compound; space group; system; theory; remark; result
amorphous Si3N4 slab bearing 4.3 NH2 and 4.3 NH per square nanometer of surface; -; etch step (*N)2(*NH)Si(OH) + H2O(g) → (*N)2Si(OH)2···*NH2 (H2O adding across the Si-N back bond (to *NH)), Si site, starting neighbours O 1.64 Å, N 1.71 Å, N 1.79 Å, N 1.86 Å, 1.16 nm² surface cell; r2SCAN+rVV10; "its edge-sharing tetrahedra may be unusually reactive; one patch of a glass that a learned potential made; one site of one small amorphous model; other bonds change too; the surface is metastable, as it has a lower form"; ZPE correction to the reaction energy (separated reactants → product) 0.16 eV
cubic ruthenium monoaluminide (RuAl); Pm-3m; Cu_Ru + O_i defect complex, CsCl-type structure, 108-site supercell; r2SCAN; "not checked against measurements; the interaction reaches far, so further shells and periodic images may matter"; E_bind for the most energetically favourable geometry found (positive if bound) 0.070 eV
amorphous indium gallium zinc oxide with an atomic ratio of In:Ga:Zn = 2:1:1; -; "O atom (bonded to 1 In, 1 Ga and 1 Zn; 3.07 Å from the defect) at an O vacancy (charge +2; the missing O was bonded to 1 In, 2 Ga and 1 Zn; nearest metals In at 1.9 Å, Ga at 2.2 Å, Zn at 2.2 Å, Ga at 2.3 Å and Zn at 2.9 Å)"; r2SCAN; "such values missed their lab check; a learned potential made the glass"; "¹⁷O NMR quadrupolar coupling parameter C_Q -2.90 MHz; quadrupolar asymmetry 0.51"
bare molybdenum (110) substrate; -; gain peak (mostly the symmetric C-H stretch of CH2 bonded to C and Ru) in the infrared difference spectrum (after less before, reacting groups only, field normal to the surface, 20 cm-1 line width) of the step Ru(dmbd)(CO)3 → Ru(dmbd)(CO)2* + CO* (dmbd = 2,3-dimethylbutadiene), supercell cross-section 1.1 nm²; r2SCAN+rVV10; "such values missed their lab check in r2SCAN+rVV10; the product may have lower forms"; harmonic vibrational frequency 3110 cm⁻¹
bare Pt(111) slab; -; "surface Pt atom (bonded to 9 Pt, and to O of the adsorbate; 0.1 Å above the adsorbate-free surface's top heavy atom) beside intact adsorbed HCOOH, coverage 0.94 × 10¹⁴ cm⁻²"; PBEsol ΔSCF on r2SCAN+rVV10 geometries; -; "binding energy of the Pt 4f7/2 photoemission line (zero at the Fermi level, calibrated using one measured line) 71.03 eV; Pt 4f7/2 CLS relative to the substrate component -0.03 eV"
bare Pd(111) slab; -; "surface Pd atom (bonded to H and 9 Pd; level with the adsorbate-free surface's top heavy atom; one of 3 alike) beside the adsorbed product of the step NH3 → NH2* + H* (NH3 dissociates at a bond to H), coverage 0.95 × 10¹⁴ cm⁻²"; PBEsol ΔSCF on r2SCAN+rVV10 geometries; the product may have lower forms; "binding energy of the Pd 3d5/2 photoemission line (zero at the Fermi level, calibrated using one measured line) 335.00 eV; Pd 3d5/2 CLS relative to the substrate component -0.09 eV"
Zn4SeS3; P-43m; interstitial P, an ordered alloy, in the growth that favours it most, with chemical potentials relative to the elements of 0 eV for P; r2SCAN with HSE06 band edges; "a lower state may be missing; not checked against measurements"; "defect formation energy at the valence band maximum (q = +2) 1.85 eV; defect formation energy at the valence band maximum (q = +1) 2.35 eV; defect formation energy at the valence band maximum (q = 0) 3.31 eV; defect formation energy at the valence band maximum (q = -1) 5.44 eV; defect formation energy at mid-gap 3.31 eV"
LaCl3(10-10); -; reaction La* + 3 Cl* + CF3COOH(g) → La vacancy + LaCl2(CF3COO)(g) + HCl(g) at a top La atom (originally bonded to 8 Cl), 1.96 nm^2 surface supercell; RPBE//r2SCAN+rVV10; r2SCAN+rVV10 missed its lab check on which materials etch; ΔE_rxn per atom removed (overall reaction) 2.06 eV
CFO/Ir(100); -; -; RPBE//rev-vdW-DF2; the same calculation in rev-vdW-DF2 missed its lab check; ΔE_form (ref. H2O(g), CH4(g), HF(g), H2(g)) 1.97 eV
cubic boron monophosphide (BP); F-43m; (100) cleavage, cleaved between atomic layers 1.13 Å apart, one surface P-terminated and the other B-terminated; HSE06 on r2SCAN geometries; "not checked against measurements; may depend on the slab's thickness"; relaxed work of separation W_sep in the 1×1 surface cell (both surfaces combined) 7.94 J/m2
bulk InN (P63mc) in which tellurium occupies 6.25% of the nitrogen positions (impurity density 2.0×10²¹ cm⁻³); -; periodic charge-neutral doping, pristine r2SCAN lattice constants, SOC not included; TASK on r2SCAN geometries; not checked against measurements; "Fermi level relative to the conduction band minimum in the rigid-band model of the undoped host with the same number of electrons 2.061 eV; electronic density of states at EF from the undoped band structure, rigidly filled with the same number of conduction electrons 2.7e+21 per eV per cm³"
B-Ta2O5; C2/c; Fe on Ta's site, with the pure elements as reservoirs; rev-vdW-DF2 with HSE06 band edges; not checked against measurements; "defect formation energy at mid-gap 6.99 eV; equilibrium charge state for a mid-gap Fermi level -2 e"
bixbyite-structure In2O3(111) fluorinated to 3.4 F per nm²; -; "ligand transfer F* + AlCl(CH3)2 → CH3* + AlFCl(CH3), which hands CH3 to a top In atom (originally bonded to 3 O and 3 F; already with 1 CH3 in place of as many F), 1.78 nm^2 surface supercell"; RPBE//r2SCAN+rVV10; "not checked against measurements; the ligand ends on another atom"; reaction energy ΔE = E(separated products) − E(separated reactants) -0.25 eV
amorphous Ga-Zn oxide (Ga:Zn = 1:2); -; O atom (bonded to 1 Ga and 3 Zn at 1.84 to 2.05 Å), defect-free, quenched sample 4; HSE06 on r2SCAN geometries; "such values missed their lab check; a learned potential made the glass"; ¹⁷O NMR quadrupolar coupling parameter C_Q -2.22 MHz
a free-standing (101) film of 6 cation layers cut from tetragonal (P42/nmc) Hf0.5Zr0.5O2; -; indexed on a 3.6 × 3.6 × 5.2 Å cell, Hf and Zr in alternate planes, 1×2 cell, bare, doped with 2 Y for Hf and 1 O vacancy per 90 Å² cell, dopants in the second cation layer at the face with the lower vacuum level before doping; r2SCAN+rVV10; not checked against measurements; "layer-resolved mean bond-vector change on doping, cation layer 1 from the higher-E_vac face of the pristine film 0.02 Å; layer-resolved mean bond-vector change on doping, cation layer 2 from the higher-E_vac face of the pristine film 0.03 Å; layer-resolved mean bond-vector change on doping, cation layer 3 from the higher-E_vac face of the pristine film 0.06 Å; layer-resolved mean bond-vector change on doping, cation layer 4 from the higher-E_vac face of the pristine film 0.12 Å; layer-resolved mean bond-vector change on doping, cation layer 5 from the higher-E_vac face of the pristine film 0.36 Å; layer-resolved mean bond-vector change on doping, cation layer 6 from the higher-E_vac face of the pristine film 0.60 Å"
α-cristobalite SiO2(101) with 4.9 single silanols per nm²; -; "reaction O-Ge(OEt)3* + Te(SiMe3)2 → O-Ge(OEt)2(Te(SiMe3))* + SiMe3(OEt) (ligand swap with a co-reactant; following O-H* + Ge(OEt)4 → O-Ge(OEt)3* + EtOH; the grafted Ge is bonded to one O of the surface), 1.63 nm² cell"; r2SCAN+rVV10; -; "computed electronic gap of the thin slab model with its surface states prior to the reaction step 5.97 eV; computed transition-state bandgap of the thin slab with surface states included 3.73 eV; computed electronic gap of the thin slab model with its surface states following the reaction and release of any volatile product 4.00 eV"
orthorhombic nickel monosilicide (NiSi); Pnma; interstitial Cr diffusion, lattice parameters b < a < c; RPBE on r2SCAN geometries; -; magnetic moment of Cr in the lowest-energy state 1.28 μ_B
a free-standing (001) film of 6 cation layers cut from monoclinic (P21/c) HfO2; -; 2×1 cell, bare, doped with 2 Sc for Hf and 1 O vacancy per 53 Å² cell, dopants in the outermost cation layer; r2SCAN on r2SCAN+rVV10 geometries; not checked against measurements; "Sc solution energy with bixbyite Sc2O3 as source and monoclinic HfO2 as sink -0.128 eV per Sc; change in vacuum-level offset upon doping (face nearer the dopants minus far face) -0.26 eV"
single Sb adatom at a close-packed step of Au(100); -; -; transition-state theory on RPBE with r2SCAN+rVV10's prefactor; the same calculation in r2SCAN+rVV10 missed its lab check on barriers; "per-path rate constant for interlayer hopping down the step at 25 °C 1.7e-05 s⁻¹; per-path rate constant for interlayer hopping down the step at 100 °C 0.046 s⁻¹; per-path rate constant for interlayer hopping down the step at 250 °C 390 s⁻¹; per-path rate constant for interlayer hopping down the step at 400 °C 58000 s⁻¹"
gallium(III) nitride (GaN); -; B–Li defect pair (B_Ga–Li_Ga), charge -1, spin 1/2, about C1 symmetry, nucleus: Li with 3 N at 1.95 to 1.96 Å, part of the defect, 2.56 Å from the atom with the most spin; HSE06; -; "A(⁷Li) principal value (smallest in magnitude) 0.09 MHz; intermediate-magnitude principal value of the ⁷Li hyperfine tensor -6.36 MHz; ⁷Li principal hyperfine coupling constant of largest magnitude -6.46 MHz"
OH-covered bixbyite Y2O3(111), bridging OH site density 3.1 per nm²; -; reaction O-H* + TiCl4 → O-TiCl3* + HCl (first ligand exchange), periodic surface cell, 1.94 nm²; r2SCAN+rVV10; other bonds change too; ZPE correction to the reaction energy, separated reactants → separated products -0.08 eV
free-standing rutile (P42/mnm) TiO2(110) slab with 6 cation layers; -; 1 Ge (on Ti) per 38 Å² 2×1 cell, clean faces, dopants in the first cation layer; PBEsol on r2SCAN+rVV10 geometries; the same calculation in r2SCAN+rVV10 missed its lab check; Ge dopant segregation energy referenced to the mid-film position, negative for favorable segregation -0.069 eV per Ge
slab of Si(100)-(2×1) with one NH2 and one H bonded to every dimer, NH2 lining one side of the row and H the other; -; etch step (*Si)2(*SiH)Si(NH2) + HF(g) + HF(g) → (*Si)2(*SiH)SiF + HF(g) + NH3(g) (HF replacing NH2, with a second HF as the proton's relay), supercell cross-section 1.18 nm²; HSE06-D3(BJ)//r2SCAN+rVV10 with a ωB97M-V cluster correction; "r2SCAN+rVV10 missed its lab check on barriers; a higher saddle may lie on the way; the saddle covers only a later part of the step"; "Ea (from the adsorbed state) 0.36 eV; relative TS energy (separated reactants = 0) -1.16 eV; effective barrier (largest energy rise from an earlier to a later state along the pathway, including desorption) 0.71 eV"
the aqueous cleavage of the Si-F bond of Si(SiH3)3-F (a cluster model of silicon after a halogen's etch) by water; -; 6 further explicit waters, in pure water, associative path; ωB97M-V/SMD//B3LYP-D4; "this method missed its lab check; rough, as its top isn't a saddle"; common logarithm of the transition-state theory (TST) rate per bond per second in pure water at 25 °C 2.8